Compound	Symmetry	System	Theory	Onset of strong absorption (10 per μm) [eV]	Reflectance at 589 nm [%]	Refractive index at 589 nm	Extinction coefficient at 589 nm	Refractive index at 193 nm	Extinction coefficient at 193 nm
HgGeS	P3m1	-	r²SCAN+rVV10	1.616	39.01	3.559	1.599	1.509	2.269
CrSn₂O₆	P4₂/mnm, No. 136	-2.4% uniaxial deformation along [110]	v2-sregTM	1.712	17.98	2.320	0.541	1.883	1.222